When AlO (Imm2) (-2% biaxial strain in the (010) plane) is calculated with DFT-HSE06, the calculated bandgap energy is 3.0 eV.
When CuSb (P21/m) (at 2 GPa) is calculated with DFT-HSE06, the calculated bandgap energy is 0.0 eV.
When Nb$_3$Ni$_2$ (P6$_3$/mmc) is calculated with HSEsol, the calculated bandgap energy is 0.0 eV.
When Lu2ZnPtO6 (C2/m) (on the lattice of La2ZnPtO6) is calculated with HSE12s, the calculated bandgap energy is 3.4 eV.